Calculated properties

| Crystal | Space group | System | Theory | Result |
|---|---|---|---|---|
| epsilon-NTa | P-62m, hexagonal | (10-10) face, film thickness 16.5 Å | PBEsol | density of states within about 0.2 eV of the Fermi level 0.248 states/eV per atom |
| W2MoN3 | R32 | neutral B interstitial, 24-atom cell | PBE | density of states within about 0.4 eV of the Fermi level 0.430 states/eV per atom |
| orthorhombic CHf2NTi2 | Cmmm, orthorhombic | (010) face, film thickness 3.8 Å | PBE | work function 3.66 eV |
| orthorhombic AsIn3PSb | Imm2, orthorhombic | - | PBEsol | lowest optical phonon at the zone centre (negative if imaginary) 38.57 cm⁻¹ |